DFT-r2SCAN predicts that Ag2GeS2Se(1 0 0) surface (Cmc2_1, No. 36) (5.9 Å film) has an ionization energy of 5.87 eV.
DFT-HSE06 gives a neutral O-site vacancy (site 1 of 2) in Zr2O (P-31m, No. 162) (27-atom cell) (remark: doubtful: the average over energy may be far from the value at the Fermi level itself, and can even change the other way) a density of states within about 0.4 eV of the Fermi level of 0.333 states/eV per atom.
DFT-PBEsol predicts that K2Li2SeTe (P4mm) has a computed widest gap near the Fermi level of 2.384 eV and a computed gap between filled and empty levels of 2.384 eV.
PBEsol+D3 gives Ba5BiSbO2 (Cm) an energy of formation of -1.86 eV/atom.
DFT-r2SCAN predicts that a neutral Cu vacancy (next to 4 Ag and 8 Cu) in Ag6Cu5Al (Amm2) (36-atom cell) has a mean outward shift of the defect site's first shell of neighbours of 0.009 Å and a largest shift of a host atom of 0.212 Å.
DFT-PBEsol gives HfPt8 (I4/mmm, No. 139) an energy of formation of -0.53 eV/atom.
PET-MAD-S 1.6 (machine-learned potential) gives the (100) surface of Fr4RbBr5 (Immm) (10.2 Å film) a surface energy of 0.14 J/m2.
DFT-HSE06 predicts that ScInCr2O8 (P-3m1, No. 164) has a volume of 16.7 Å³/atom.
DFT-r2SCAN predicts that a neutral Si-site vacancy (next to 4 Mo, 5 Si and 1 W) in NbWMo2Si8 (I4/mmm, No. 139) (24-atom cell) has a mean outward shift of the defect site's first shell of neighbours of 0.000 Å and a largest shift of a host atom of 0.120 Å.
DFT (LDA) predicts that Mn2Ga5(1 0 0) surface (P4/mbm, No. 127) (8.7 Å film) has a work function of 4.29 eV.
DFT-HSE06 gives CsCNSe(0 1 0) surface (Pnma, No. 62) (9.5 Å film) a surface energy of 0.07 J/m2.
DFT-r2SCAN gives Pt on the Pd site in LaPdGa (P-6m2, No. 187) (5.56% Pt) a lattice constant a of 4.469 Å, a lattice constant c of 3.994 Å, a mean distance from the doped site to its 3 nearest neighbours of 2.578 Å and a change in volume per atom of 0.053 %.